Calculated properties

Crystal & System & Functional & Remark & O-H distance at the transition state (a bond that the reaction forms) [Å] & C-H distance at the transition state (a bond that the reaction breaks) [Å] & Lower bound on the transition state's imaginary frequency [cm-1] \\
\hline
monolayer-H-covered 4H-SiC(000$\bar{1}$), one H per top-layer C atom & etch step (*Si)3CH + O(g) → (*Si)3C• + OH(g) (O• taking H), simulation cell with a 0.98 nm² cross-section parallel to the surface & r2SCAN+rVV10 & on the hexagonally stacked one of this polytype's two terraces & 1.58 & 1.15 & 122 \\